Calculated properties

rev-vdW-DF2 gives Ru2ZrN [Cmmm] (remark: doubtful) a mean Fermi velocity ⟨vF⟩ of 3.566 10⁵ m/s.
vdW-DF3-opt2 predicts that BP [Fmm2] has a highest Gamma-point phonon wavenumber of the calculated cell of 960.2 1/cm.
MS1 gives Mo₂PdSi₃ [#38] (on the lattice of Mo2GeSi3) an electronic DOS in a window of about ±0.2 eV centered on the Fermi energy of 0.753 states/eV per atom.
mTASK gives Be₂MgHgSe₄ [#82] a harmonic mean of the directional hole effective masses of 0.424 m_e.
DFT (LDA) gives Nb₆RuSn [#200] a ΔHf of -0.19 eV/atom.
MACE-MPA-0 (machine-learned potential) gives SrCaZrPbO₆ [#146] (-0.8% uniaxial strain along [1-100]) an atomic volume of 14.6 Å³/atom.
DFT (PBEsol) predicts that Cd₂Hg₂ZnSe₅ [#160] has an atomic volume of 27.2 Å³/atom.
PET-MAD-S 1.6 (machine-learned potential) predicts that LiAgSc₂Se₃Te [#1] (remark: without LO-TO splitting) has a highest Γ-point phonon frequency of 300 1/cm.
PET-MAD-S 1.6 (machine-learned potential) predicts that TiRh₅ [#65] (-1% uniaxial strain along [001]) (remark: without LO-TO splitting) has a highest Γ-point phonon frequency of 244 1/cm.
DFT (r2SCAN) predicts that TiTaAl₂ [#47] (remark: doubtful: it includes the strain energy of another functional's geometry) has a ΔHf of -0.38 eV/atom.
DFT (r2SCAN) predicts that LiCa₂NTe [#123] has a harmonic mean of the directional hole effective masses of 0.407 m_e.
DFT (PBEsol) predicts that Ba4PI4Br [C2/m] (-0.8% biaxial strain in the (100) plane) has an atomic volume of 43.5 Å³/atom.
In experiments on unstrained Mg2SiO4 (forsterite, Pnma), the band gap is 8.4 eV (single crystal). HSE12 predicts that Mg2SiO4 [Cmc21] (+2.4% biaxial strain in the (001) plane) has a computed Eg^dir of 6.878 eV.
HSE12 predicts that TiO [#189] (+4.5% biaxial strain in the (0001) plane) has a computed bandgap of 0.00 eV.
r2SCAN+rVV10 predicts that Bi₄Te₄SeS [#10] has a ΔHf of -0.35 eV/atom.
GW (G0W0 from r2SCAN) gives K₂FBr [#166] a computed Eg^dir of 7.123 eV.
hybrid DFT (HSE06) gives Cs₂Ac₂SeS₃ [#6] (-0.8% uniaxial strain along [100]) a computed bandgap of 3.41 eV.
evGW0@r2SCAN gives PbLa₂TiO₆ [#148] a computed Eg^dir of 3.346 eV.
BEEF-vdW gives Hf₃SnO₈ [#121] an atomic volume of 11.5 Å³/atom.
PBEsol+D3 gives gamma′-GaSe (-1.5% biaxial strain in the (0001) plane) an E_strained − E_unstrained of 4.118 meV/atom and a ⟨σ∥⟩ (tension positive) of -1.823 GPa.
DFT (r2SCAN) predicts that La₃O₂S [#164] has an atomic volume of 19.7 Å³/atom.
r2SCAN+rVV10+SOC gives NaCuInGaTe4 [I-4] an electron effective mass m* of 0.10 m_e.
r2SCAN+rVV10 gives Co3RhFe2Ga2 [Fmmm] an electronic DOS in a window of about ±0.4 eV centered on the Fermi energy of 0.417 states/eV per atom, a spin polarization around the Fermi energy of -2.24 %, a largest single-site spin moment (m_max) of 3.118 μ_B and a formation energy referenced to the P4/mmm phases of Co₂FeGa and Rh₂FeGa of 18.20 meV/atom.
hybrid DFT (HSE06) gives Na₂CaGeCl₆ [#146] (-2.25% biaxial strain in the (0001) plane) a computed Eg^dir of 5.132 eV.